Q: What does r²SCAN+rVV10 give for HfO2 in the antipolar orthorhombic phase, space group Pbca (No. 61) (stress-free)?
A: The ECN of Hf is 6.9, the mean bond length around Hf is 2.134 Å, the ECN of O is 3.5 and the mean bond length around O is 2.132 Å.

Task: estimate the r²SCAN ΔSCF result for the vacancy–nitrogen complex (V(O)–N(O)) in cubic yttrium sesquioxide (charge -1, atom: O with 4 Y at 2.25 to 2.29 Å, 3.2 Å from the defect) (remark: such values missed their lab check).
Answer: O 1s core-level shift relative to the perfect crystal -0.36 eV, initial-state contribution to the O 1s core-level shift relative to the perfect crystal -0.35 eV and core-hole screening component of the oxygen 1s XPS chemical shift vs. the defect-free crystal -0.01 eV

Q: What does transition-state theory on r²SCAN+rVV10 give for the reaction Si-C + H2O → Si-OH + H-C of one molecule with one Si-C bond in OSG (SiCOH) with a Si-CH2-Si to Si-O-Si ratio of 1:3 (Si32C16O48H32 cell) (at one 1.86 Å bond picked as typical, with the attacked Si bonded to 3 O and 1 C, and the leaving C to 2 H and 2 Si at angles of 106°, 109° and 117° to the bond) (remark: not checked against measurements; the glass is a bond-switching model; no tunnelling or back reaction)?
A: The pre-exponential factor including the ZPE term at 900 °C (log10 of the value in s⁻¹) is 12.4.

Task: estimate the r²SCAN on r²SCAN+rVV10 geometries result for a Cl atom (bonded to In of the surface) of the adsorbed product of the step MoO2Cl2 → MoO2Cl* + Cl* on pristine InP(110) (coverage 0.68 per nm²) (remark: the product may have lower forms).
Answer: Bader atomic charge q(Cl) in the electronic ground state -0.62 e, q_Bader(Cl) with the core hole (hole charge included) 0.06 e and gain in QTAIM electron population of the adsorbate due to the core hole (exaggerates the charge transfer) 0.24

Task: estimate the ωB97M-V/SMD//B3LYP-D4 result for the H3PO4-assisted aqueous reaction of H2O with the ring cluster Si(NH2)2NH(SiH2NH)2 (a model of silicon nitride) that breaks the Si–N bond of Si(NH2)2-NH (3 further explicit waters, etchant at 1 mol/L, associative path) (remark: this method missed its lab check).
Answer: G(reactant complex) − G(separated reactants) at 25 °C -16.7 kJ mol⁻¹, G(TS1) − G(separated reactants) for Si–O formation at 25 °C 25.9 kJ mol⁻¹, Gibbs energy change from the separated reactants to the first intermediate (adduct) at 25 °C 12.9 kJ mol⁻¹, ΔG(IM2) relative to isolated reactants (adduct, T = 25 °C) -36.3 kJ mol⁻¹, free energy of the third activated complex (H transfer) relative to the sum of the individual reactant free energies at 25 °C -11.8 kJ mol⁻¹ and Gibbs free energy change for forming the third intermediate (adduct) from the isolated reactants at 25 °C -24.7 kJ mol⁻¹

Task: estimate the r2SCAN result for Ni substituting for Cu at an extrinsic stacking fault (ESF) on (111) in cubic Cu (copper) (Fm-3m, cubic) (remark: this method missed its lab check).
Answer: change in fault energy per 1% of sites, estimated for a dilute random solid solution 1.9 mJ/m²

Task: estimate the ωB97M-V//r²SCAN+rVV10 with a CCSD(T) cluster correction result for the reaction O-H* + AlMe2(OiPr) → O-AlMe(OiPr)* + CH4 (first ligand exchange) on amorphous SiO2 with 4.1 OH per nm² (1.45 nm² cell) (remark: r2SCAN+rVV10 missed its lab check on barriers; one patch of a glass that a learned potential made; the reference surface relaxed to a lower form).
Answer: transition-state energy relative to the adsorbed state 0.82 eV, ETS relative to separated reactants -0.92 eV and reverse reaction barrier relative to the adsorbed product state 1.46 eV

Task: estimate the LAK + Boltzmann transport result for CsCl-type RuAl(110) with one adsorbed N atom per cell (101 Å² surface cell) (remark: the same calculation in r2SCAN missed its lab check on pure metals).
Answer: non-specularity 1 − p of electron scattering (0 if specular) 0.596, thickness-normalized surface resistivity contribution, Δρ·t per surface, thick film, current-direction average 6.53 μΩ cm nm, dρ/d(1/t) per surface in the thick-film limit, J ∥ [001] 2.10 μΩ cm nm, dρ/d(1/t) per surface in the thick-film limit, J ∥ [1-10] 10.96 μΩ cm nm, diffuse scattering cross section per defect 18.9 Å² and Δ(ρd) at 1 defect/nm², relative to the clean surface 2.07 μΩ cm nm

Q: What does r²SCAN+rVV10 give for an unsupported ultrathin film of alpha-phase Ga2O3 (corundum, R-3c) consisting of 4 cation layers parallel to (0001) (indexed on a 5.0 × 5.0 × 13.4 Å cell, bare) (remark: not checked against measurements)?
A: The mean cation–anion bond length in cation layer 1 (numbered from the surface, average of the two faces) is 1.889 Å and the mean cation–anion bond length in cation layer 2 (numbered from the surface, average of the two faces) is 1.993 Å.

Q: What does HSE06 (relaxed in HSE06) give for amorphous indium zinc oxide (5:1 In:Zn) with one O replaced by N (at an O site originally bonded to Zn at 2.07 Å, In at 2.16 Å, In at 2.19 Å, In at 2.33 Å, Fermi level at the conduction band minimum, against ½N2 and ½O2) (remark: a learned potential made the glass; not checked against measurements, and a related check on crystals missed; one site in one model)?
A: The E_f (q = 0) is 4.94 eV and the E_f (q = -1) is 4.09 eV.

Task: estimate the rev-vdW-DF2 result for the saddle-point configuration for an inward H hop at the Si-terminated TaSi2(10-12) surface (1.0 H atoms/nm², between its most stable site on the surface and that up to 2.15 Å deep).
Answer: maximum host-atom displacement 0.59 Å and host strain energy E_strain 0.44 eV

Task: estimate the r²SCAN + transition-state theory with a kT/h prefactor result for a Si dangling bond (backed by three Si) near the interface of HfO2/SiO2 on Si(001) (0.6 Å into the Si from interface 4, the lower (001) face of Si against SiO2, total charge 0, reaction: Si• + HF → Si-F + H) (remark: one path at one site in one model; the released atom ends up bonded, not free; not checked against measurements).
Answer: zero-point-corrected log10 of the reverse reaction rate in s⁻¹ at 125 °C -3.7 and zero-point-corrected log10 of the reverse reaction rate in s⁻¹ at 400 °C 3.3

Task: estimate the HSE06 (relaxed in HSE06) result for Cl_i defect in amorphous In-Ga-Zn oxide, cation ratio In:Ga:Zn = 1:3:6 (Fermi level at the conduction band minimum, against ½Cl2) (remark: a learned potential made the glass; not checked against measurements).
Answer: site-to-site standard deviation of the formation energy in charge state -1 0.26 eV

Q: What does ωB97M-V/C-PCM//B3LYP-D4 with no outer waters give for the aqueous-phase ligand substitution step [TiOF3(OH)]²⁻ + HF ⇄ [TiOF4]²⁻ + H2O (remark: not checked against measurements, and ωB97M-V/SMD's mean absolute error on binding constants is 8.1 log units)?
A: The log_10 K (25 °C) is 12.1.

Q: What does r²SCAN+rVV10 give for the reaction N(surface) + 3 HF(g) → 3 F(surface) + NH3(g) on initially bare AlN(10-10), after replacing 2.2 N per nm² by 3 F each (0.93 nm² cell) (remark: not checked against measurements)?
A: The mean reaction energy between zero coverage and this coverage is -6.65 eV and the mean ΔE_rxn from 1.1 nm⁻² up to this coverage is -6.23 eV.

Q: What does HSE06 on r²SCAN geometries give for a Ga atom (bonded to 4 O; 3.81 Å from the defect) at an O vacancy holding one H (charge -1; as H on metal; the missing O was bonded to 1 Ga and 2 Zn; nearest metals Ga at 1.8 Å, Zn at 2.0 Å, Zn at 2.7 Å, Ga at 3.0 Å and Ga at 3.3 Å) in amorphous InGaZnO4 (cooled at 3 K/ps) (remark: such values missed their lab check; a learned potential made the glass; metals trap two of the electrons, and in HSE06 such forms are almost never as stable as charge +1; includes a lasting rearrangement of the glass)?
A: The ⁷¹Ga quadrupole coupling C_Q (eQV_zz/h) is 20.1 MHz.